Computed values

- (101) surface of α-cristobalite SiO2 with 4.9 Q³ silanols per nm², reaction B-O-H* + SiCl4 → B-O-SiCl3* + HCl (next cycle's ligand exchange; following O-H* + BCl3 → O-BCl2* + HCl and then O-BCl2* + H2O → O-BCl(OH)* + HCl and then O-BCl(OH)* + H2O → O-B(OH)2* + HCl; the grafted B is bonded to one O of the surface), 1.63 nm² cell: r²SCAN+rVV10 (remark: this method missed its lab check on barriers) forward barrier from the adsorbed state 1.09 eV, energy of the activated complex with the isolated reactants taken as zero 0.64 eV, E(TS) − E(adsorbed products) 1.18 eV, overall ΔE‡ including the desorption step (greatest rise from any state to any that follows it) 1.09 eV
- cubic RuTi (Pm-3m), Si diffusion by exchange with a vacancy, on Ru's site, paired with a vacancy of Ru: PBEsol on r²SCAN geometries (remark: not checked against measurements; a structure wasn't relaxed in its final electronic state; an upper bound; activation energies built on it missed their lab check) migration energy for three-dimensional diffusion 4.02 eV, peak energy of the highest impurity–vacancy exchange step, measured from the most strongly bound impurity–vacancy pair 2.26 eV
- gas-phase dissociation La(NH2)(OEt)2 → La(OEt)2 + NH2: PBE0-D3(BJ)//ωB97X-D3(BJ) (remark: not checked against measurements) bond strength (BDE, 0 K) 3.70 eV
- GeTe (R3m), polar rhombohedral structure, in shear on (10-11) along [-12-10], other stresses relaxed: r2SCAN stored elastic energy under 1.4% shear deformation 0.7 meV atom⁻¹, stored elastic energy under 2.4% shear deformation 2.0 meV atom⁻¹, stored elastic energy under 3% shear deformation 3.0 meV atom⁻¹, stored elastic energy under 3.5% shear deformation 4.2 meV atom⁻¹, stored elastic energy under 4.4% shear deformation 6.4 meV atom⁻¹, stored elastic energy under 5.2% shear deformation 9.3 meV atom⁻¹
- reactant complex of the gas-phase abstraction Cu(dmap)2 + OH → Cu(CH3N(CH3)CHCH(CH3)O)(dmap) + H2O, singlet; dmap: 1-dimethylamino-2-propoxide: PBE0-D3(BJ)//ωB97X-D3(BJ) (remark: not checked against measurements) H_rel (298 K, separated reactants as zero) -74.1 kJ mol⁻¹
- substrate-free 1L-TiS3 with one adsorbed Ti atom: r²SCAN+rVV10 (remark: depends on the cell's size; the same atoms are lower as another defect; such values missed their lab check) (+1/0) level relative to the valence band maximum 0.21 eV, (+1/0) level's depth below the conduction band minimum 0.31 eV, (+1/0) transition level referenced to vacuum -5.38 eV
- cubic GaP (F-43m), in shear on (111) along [1-10], other stresses relaxed: r2SCAN normal strain εn across the shear plane at γ = 21% 0.4 %, normal strain εn across the shear plane at γ = 24.5% 0.3 %, normal strain εn across the shear plane at γ = 28% 0.2 %, normal strain εn across the shear plane at γ = 31.5% -0.1 %, normal strain εn across the shear plane at γ = 35% -0.5 %, normal strain εn across the shear plane at γ = 38.5% -0.8 %
- Sb atom occupying an Ru site in amorphous Ru80P20, mean over sites: r2SCAN (remark: this method missed its lab check; a learned potential made the glass; some hops end in hardly any well; sites were chosen for an easy hop of the host's atom) Q − Q_self for the vacancy hop, with Ru as the self-diffusing atom (barrier difference less binding) -0.95 eV
- ZnO:Sc (P6₃mc) with [Sc] = 5.9×10²⁰ cm⁻³ (1.39% of Zn sites), periodic array of neutral dopants, at the undoped r2SCAN lattice, no spin-orbit coupling: LAK on r²SCAN geometries (remark: the same calculation in HSE06 missed its lab check) shift of the absorption onset to higher energy on filling the rigid bands of the undoped host with as many electrons 0.923 eV, rigid-band electron optical effective mass of the undoped host at equal carrier density 0.398 m_e, unscreened plasma energy of the undoped host in the rigid-band approximation at the same electron concentration 1.43 eV
- amorphous oxide with a metal composition of In:Ga:Zn = 1:2:1, In atom (bonded to 4 O; to 5 O without the defect; 2.88 Å from the defect) at an O vacancy (charge +2; the missing O was bonded to 1 In, 1 Ga and 1 Zn; nearest metals Zn at 2.4 Å, Ga at 2.8 Å, In at 2.9 Å, Ga at 3.1 Å and Ga at 3.2 Å): r2SCAN (remark: not checked against measurements; a learned potential made the glass; without the cell's charged background, about 0.2 eV higher per unit of positive charge; with the core hole its sign may differ) initial-state In 1s core-level binding energy shift relative to the In average in the defect-free film 1.05 eV, change in the atom's initial-state In 1s binding energy on introducing the defect 0.40 eV
- protolytic elimination of HI from Hf(CH3O)I3 + CH3OH to form Hf(CH3O)2I2 in the gas phase: transition-state theory with Eckart tunneling on r²SCAN-D4//ωB97X-D3(BJ) (remark: the same calculation in ωB97M-V missed its lab check on rates) common logarithm of the high-pressure limiting rate coefficient in cm³ molecule⁻¹ s⁻¹ at 100 °C -14.2, common logarithm of the high-pressure limiting rate coefficient in cm³ molecule⁻¹ s⁻¹ at 200 °C -14.1, common logarithm of the high-pressure limiting rate coefficient in cm³ molecule⁻¹ s⁻¹ at 300 °C -14.1, common logarithm of the high-pressure limiting rate coefficient in cm³ molecule⁻¹ s⁻¹ at 400 °C -14.0
- diamond cubic Si (Fd-3m), Te on Si's site next to interstitial F, charge 0, spin 1/2, about C3v symmetry, nucleus: Si with 4 Si at 2.35 to 2.36 Å, 5.79 Å from the atom with the most spin, mean of 6 alike: HSE06 (remark: the cell is far too small for this state; sensitive to the k-mesh; the isotropic part lacks core polarization) eigenvalue of A(²⁹Si) closest to zero -18.1 MHz, middle principal silicon-29 HFC value by magnitude -18.3 MHz, ²⁹Si A-tensor eigenvalue of greatest magnitude -19.2 MHz
- amorphous ternary oxide containing gallium and zinc in a mole ratio of 1 to 1, O atom (bonded to 2 Ga and 2 Zn; 2.60 Å from the defect) at an O vacancy with one H 2.2 Å away (charge -1; as H on metal; the missing O was bonded to 1 Ga and 3 Zn; the metals nearest to the vacant site are Zn at 1.5 Å, Zn at 1.9 Å, Zn at 2.1 Å, Ga at 2.3 Å and Ga at 3.4 Å): HSE06 on r²SCAN geometries (remark: such values missed their lab check; a learned potential made the glass; the structure isn't a minimum in HSE06; metals trap two of the electrons) ¹⁷O quadrupolar coupling constant C_Q -2.45 MHz
- polar Pca2₁ HfO2 with cation-site fractions of 6.25% Sr and 12.5% Nb, stress-free, one quasi-random Hf26Nb4Sr2O64 cell: r2SCAN (remark: not checked against measurements) bulk modulus K (VRH) 186 GPa, GH 97 GPa
- tetragonal Ti2CN (I4_1/amd), B bound to the C vacancy, B next to 6 Ti: r2SCAN (remark: rough, from a coarse k-mesh) Ω_rel 1.9 Å^3
- wurtzite AlN (P6_3mc), Ti_Al–O_N pair, charge 0, spin 1, about Cs symmetry, nucleus: Ti with 3 N at 2.06 to 2.14 Å and 1 O at 2.16 Å, part of the defect and with the most spin: HSE06 (remark: transition-metal guests' couplings missed their lab check; much of the isotropic part may be the PAW potential's error; the orbital term is left out, and may be large) principal value of A(⁴⁷Ti) with the smallest magnitude 28.1 MHz, intermediate-magnitude principal value of the ⁴⁷Ti hyperfine tensor 34.8 MHz, principal titanium-47 hyperfine parameter of greatest magnitude 37.5 MHz, core-polarization (CP) term of the ⁴⁷Ti contact hyperfine interaction 47.3 MHz
- m-HfO2(-111) fluorinated to 18.3 F atoms/nm², recoil ejection of HfF from the surface, kick along the outward normal to the group HfF as a whole, which has 4 Hf-O and 4 Hf-F bonds to the surface and whose Hf lies 2.02 Å below the highest atom, 1.31 nm² cell at 0 K, one trajectory after a recoil of 12.42 eV, the departing fragment being the kicked atoms with any ligands that hung on them, less any that have broken away: r²SCAN molecular dynamics (remark: may be off, as the trajectory didn't conserve energy well) force pulling the departing fragment back at t = 15.71 fs 3.22 eV/Å, force pulling the departing fragment back at t = 32.27 fs 2.42 eV/Å, force pulling the departing fragment back at t = 47.99 fs 2.44 eV/Å, force pulling the departing fragment back at t = 67.23 fs 3.09 eV/Å, force pulling the departing fragment back at t = 85.19 fs 4.52 eV/Å, force pulling the departing fragment back at t = 109.19 fs 2.06 eV/Å
- In-P bond breaking by HF(aq) in InP modeled as an InCl2(H2O)-PH2 cluster, 3 further explicit waters, etchant at 1 mol/L, a path on which the metal first binds the new group: ωB97M-V/SMD//B3LYP-D4 (remark: this method missed its lab check; the metal has fewer neighbors than in many solids, so may react far more easily than its film; the metal may hold too few waters; ωB97M-V's barriers on metals are below measured ones) common logarithm of the transition-state theory (TST) rate per bond per second in 1 molar etchant at 25 °C 2.1
- Si-N bond breaking by H2O (NH3-assisted, aqueous, Si3N4 cluster model Si(NHSiH3)2(NH2)-NHSiH3), 3 further explicit waters, etchant at 1 mol/L, associative path: r²SCAN-D4/SMD//B3LYP-D4 (remark: this method missed its lab check; in ωB97M-V/SMD it lies below a neighboring minimum, so is no barrier from that side) Gibbs free energy of the fourth transition state (H transfer) relative to the separated reactants at 25 °C 43.1 kJ mol⁻¹
- Ge(100)-(2×1), with one OH and one H on each dimer, and every OH on the same side of the row, Si atom (in Cl2HSi; bonded to H and 2 Cl, and to O of the surface) of reacted SiH2Cl2 (split into Cl2H2OSi (with OH from the slab, with no bond to the surface) and H (on Ge)), coverage 0.78 per nm²: r²SCAN ΔSCF on r²SCAN+rVV10 geometries (remark: its lab check passed, but had no case like this; other products may be lower) binding energy Eb of the silicon 2p3/2 level with respect to the vacuum level of the surface without adsorbates (calibrated to one measured line) 107.67 eV
- cubic InAs(100) surface (F-43m), 18.3 Å slab, relaxed in the 1×1 cell, cut between atomic planes 1.53 Å apart, with In outermost on one side and As on the other, on the side cut with As outermost, for the In atom 0.66 Å below the outermost atom: r2SCAN (remark: the clean faces are a reconstruction, which may need heat to form; may depend on the slab's thickness) z − z_bulk (z along the outward surface normal) -0.01 Å, lateral displacement relative to the bulk-terminated position 1.53 Å, Bader effective charge Q 0.67 e, shortest In-As interatomic distance 2.692 Å
- SiIN(C(CH3)(NCH3))(CH3)* + I* formation from SiI2N(C(CH3)(NCH3))(CH3)* on (110)-oriented, Co/Si-terminated CoSi2: RPBE//rev-vdW-DF2 (remark: not checked against measurements) reaction energy E_rxn, non-interacting separate adsorbates -0.04 eV
- amorphous ternary oxide containing indium and zinc in a mole ratio of 1 to 5, O atom (neighbours Zn at 1.95 Å (which has 4 O), Zn at 1.96 Å (4 O), Zn at 2.15 Å (4 O), In at 2.18 Å (6 O); 2.9 Å from the defect) at an O vacancy holding one H (charge +1; as H on metal; the missing O was bonded to 2 In and 2 Zn; nearest metals Zn at 2.0 Å, Zn at 2.0 Å, In at 2.2 Å, In at 2.9 Å and Zn at 3.2 Å): r2SCAN (remark: not checked against measurements; a learned potential made the glass; without the cell's charged background, about 0.2 eV higher per unit of positive charge; with the core hole its sign may differ) initial-state O 1s core-level binding energy shift relative to the O average in the defect-free film 0.15 eV, change in the atom's initial-state O 1s binding energy on introducing the defect 0.57 eV
- orthorhombic TiSi2 (Fddd), vanadium atoms randomly occupying titanium lattice sites, 2.9 per 100 lattice sites, or 9% of the Ti sites: LDA on PBEsol geometries DOS at EF 0.36 states/(eV atom)